Simulation summary

Calculations on GaAl4N5 [I4/m] (-4.5% uniaxial strain along [100]) with HSE06 hybrid DFT yield a c of 4.138 Å, a D$_{calc}$ of 4.974 g/cm3, a mean nearest-neighbour (NN) spacing of 1.937 Å, a shortest bond length from Al to its first coordination sphere of 1.919 Å, a longest Al–X distance (X = first-shell neighbor) of 2.069 Å and an average Poisson strain of 1.339 %.
Calculations on NiAl (nickel monoaluminide) [R$\bar{3}$m] with HSE06 hybrid DFT (remark: doubtful: it includes the strain energy of another functional's geometry) yield an enthalpy of formation of -0.5 eV/atom. Measurements on NiAl (Pm-3m) find a formation enthalpy of -118.5 kJ/mol (298 K).
With EAM (force field), we obtain for CoPt6Ni5 [Immm] a lowest zone-center optical phonon frequency (negative if imaginary) of 66.84 cm^-1.
Calculations on Ag3 Cu1 Se2 [R32] with DFT-LDA yield a volume per atom of 20 Å^3/atom.
With rev-vdW-DF2, we obtain for C$_{6}$H$_{2}$B$_{2}$Br$_{2}$Se$_{4}$ [P$\bar{1}$] (lattice parameters set to C$_{6}$H$_{2}$B$_{2}$Cl$_{2}$Se$_{4}$ values) an effective mass of electrons of 1.56 m₀.
With TASK, we obtain for Mn (manganese) [P6$_{3}$/mmc] (at 10 GPa) an electronic density of states near the Fermi level (within about 0.2 eV) of 1.164 states/eV per atom.
With DFT (PBEsol), we obtain for HfMnCoPt [Pmmm] (on the lattice of VMnCoPt) (remark: doubtful) a magneto-crystalline anisotropy energy per atom (positive values indicate an easy axis) of -0.185 meV/atom and a MAE density (easy axis if positive) of -2.447 MJ/m³.
Calculations on Ir1 Mn2 [C2/m] (at 9 GPa) with BEEF-vdW yield an electronic density of states near the Fermi level (within about 0.2 eV) of 0.999 states/eV per atom.